Computed values

formula  symmetry  system  method  remark  surface energy γ [J/m2]
La2Mn3O9(001) slab  C2/m, #12  -  r2SCAN  -  1.28
BMnPt(101) slab  Cmcm, #63  -  r2SCAN  -  1.68
Ga10Ni3Pd2(01-12) slab  R-3m, #166  non-spin-polarized  r2SCAN  -  1.08
Ge3O8Pt(101) slab  P-421m, #113  -  r2SCAN  -  1.57
Al2Hg3Li2Mg2S9(110) slab  P1, #1  -  r2SCAN+rVV10  -  0.64
Al3Fe2(001) slab  I4/mmm, #139  -  r2SCAN  -  1.21
MnFeCo  P21/m  (111) surface  r2SCAN  -  2.08
LiGdHg16Be2Se20  P1  (1-11) surface  r2SCAN+rVV10  perhaps lowered by a distortion  0.38